Sr2PbSnO6 (Fm-3m, No. 225)
functional: SevenNet-0 (machine-learned potential)
formation energy: -1.9 eV atom⁻¹

phenacite-type Ge3N4
functional: MACE-MPA-0 (machine-learned potential)
formation energy: -0.1 eV atom⁻¹
measured: Ge3N4 (phase not stated): formation enthalpy = -68.2 kJ/mol (298 K)